Calculated properties

* tetragonal ScPt2In (110) surface [P4/mmm, No. 123], 12.1 Å slab: r²SCAN+SOC (remark: doubtful) mean density of states in a window of roughly ±0.2 eV centred on EF 0.421 states/eV per atom
* ZrGa2-type TiAl2, Cu atom occupying an Al lattice site (Cu_Al) (site 3 of 3), substitution level 1/24: r²SCAN+rVV10 substitution energy E_sub 0.53 eV
* tetragonal La2IrAu3Al4 [P-4m2, No. 115], neutral Al-on-Au antisite defect (Al_Au) (5-fold site), 30 atoms per supercell, pure elements as reference: PBEsol E_f 1.10 eV
* Pt7Cu5 [C2/m], (010) surface, 12.1 Å film: r2SCAN ⟨dNN⟩ 2.608 angstrom, vertical distance between the film's topmost and bottommost nuclei 10.68 angstrom, shortest interatomic distance d_min 2.508 angstrom
* tetragonal strontium titanium trioxide [I4/mcm, No. 140], Lu atom occupying a Ti lattice site (Lu_Ti), substitution level 1/8: r2SCAN (remark: doubtful: the moment doesn't fit the electron count, so bands are partly filled on this k-mesh) net magnetic moment of the simulation cell (spin only) 0.832 Bohr magnetons, maximum local spin moment 0.051 Bohr magnetons
* tetragonal Ni3Ge (100) surface [I4/mmm, No. 139], 5.4 Å slab: PBEsol mean density of states in a window of roughly ±0.2 eV centred on EF 1.194 states/eV per atom
* hexagonal Y5Ge3 [P63/mcm, No. 193], Al atom occupying a Ge lattice site (Al_Ge), substitution level 1/12: r²SCAN+rVV10 substitution energy E_sub 1.62 eV
* Ca2ZnGa3Al4 [P-4m2], neutral Ga interstitial, 30-atom cell: r2SCAN largest host-atom relaxation distance 2.259 angstrom
* wurtzite aluminium arsenide: r²SCAN+rVV10 directional harmonic mean hole mass ⟨1/mh*⟩⁻¹ 0.337 mₑ
* orthorhombic Mo2W2Pd7Pt [Pmm2, No. 25]: mBEEF mean density of states in a window of roughly ±0.4 eV centred on EF 0.582 states/eV per atom
* Ni2Cu3Al3 [P-62m], (10-10) surface, 5.6 Å film: r2SCAN mean density of states in a window of roughly ±0.2 eV centred on EF 0.587 states/eV per atom
* trigonal PbAl2ZrO6 (10-10) surface [P-3m1, No. 164], 6.0 Å slab: HSE06 calculated band gap 3.29 eV
* tetragonal Pb2CdSSe2 (110) surface [I4mm, No. 107], 11.9 Å slab: WC calculated band gap 0.49 eV
* scheelite-type yttrium vanadate [I41/a, No. 88], neutral vanadium-on-Y antisite defect, supercell size: 24 atoms: OFR2 net magnetic moment of the simulation cell (spin only) 2 Bohr magnetons, maximum local spin moment 1.785 Bohr magnetons
* tetragonal SrAl2Te4 (100) surface [I422, No. 97], 16.4 Å slab: TASK conduction band minimum below the vacuum level 2.81 eV
* monoclinic Sr2Cu (010) surface [C2/m, No. 12], 4.3 Å slab: vdW-DF3-opt2 (remark: doubtful: it includes the strain energy of another functional's geometry) surface energy per unit area 0.58 J m-2